{"compound": "gaseous InH(NH2)", "system": "name: amidohydridoindium", "method": "ωB97M-V//ωB97X-D3(BJ)", "remark": "not checked against measurements", "vertical ionization energy [eV]": 7.74, "vertical electron affinity [eV]": 1.05}
{"compound": "gaseous ZrCl4(NH3)", "system": "name: amminetetrachlorozirconium", "method": "ωB97M-V//ωB97X-D3(BJ)", "remark": "not checked against measurements", "vertical ionization energy [eV]": 11.12, "adiabatic ionization energy [eV]": 10.02, "vertical electron affinity [eV]": 0.81, "adiabatic electron affinity [eV]": 1.35, "anion vertical detachment energy [eV]": 1.81}
{"compound": "gaseous AlHCl", "system": "name: chlorohydridoaluminium", "method": "B2GP-PLYP-D3(BJ)//ωB97X-D3(BJ)", "remark": "not checked against measurements", "vertical ionization energy [eV]": 8.29, "vertical electron affinity [eV]": 1.06, "adiabatic electron affinity [eV]": 1.48, "anion vertical detachment energy [eV]": 1.84}
{"compound": "gaseous VO(OiPr)2", "system": "name: diisopropoxooxovanadium", "method": "r²SCAN-D4//ωB97X-D3(BJ)", "remark": "not checked against measurements", "vertical ionization energy [eV]": 7.70, "adiabatic ionization energy [eV]": 7.45, "vertical electron affinity [eV]": 0.55, "adiabatic electron affinity [eV]": 0.96, "anion vertical detachment energy [eV]": 1.41}